Simulation summary

With r2SCAN+U, we obtain for BiCrMgO₅ (space group P2₁/c, #14) a single-crystal elastic constant C11 of 114 GPa, a single-crystal elastic constant C12 of 41.0 GPa, a single-crystal elastic constant C13 of 36.8 GPa, a single-crystal elastic constant C22 of 157 GPa, a single-crystal elastic constant C23 of 55.7 GPa and a single-crystal elastic constant C33 of 116 GPa. Calculations on Y3Ag2Al3 (space group Cmcm) with DFT-r2SCAN yield an average Bader volume of Y of 17.5 Å3, an average Bader volume of Ag of 29.9 Å3 and an average Bader volume of Al of 22.3 Å3. Calculations on K2HgGeBr6 (space group R3) with r2SCAN+rVV10 yield a CBM effective mass of 0.31 m_e. With DFT-r2SCAN, we obtain for AlRu₂Ti (space group P4/mmm, #123) a free-carrier plasma frequency of 5.21 eV, a root-mean-square Fermi velocity of 5.03 ×10⁵ m/s, a bulk resistivity × electron mean free path of 9.89 ×10⁻¹⁶ Ω m², a lowest free-carrier plasma energy of 4.65 eV, a plasma frequency along the direction where it is highest of 6.18 eV and a resistivity × MFP along the best axis of 7.68 ×10⁻¹⁶ Ω m².